Simulation summary

Y₁₀Ge₃As₃ (P6̄2m, hexagonal) by DFT-r2SCAN → plasma frequency ωp 2.06 eV, square root of the mean-square Fermi velocity 2.71 ×10⁵ m/s, ρλ 33.5 ×10⁻¹⁶ Ω m², smallest intraband plasma frequency 1.93 eV, Drude plasma energy (maximum over directions) 2.28 eV, figure of merit ρλ along the optimal transport axis 29.3 ×10⁻¹⁶ Ω m²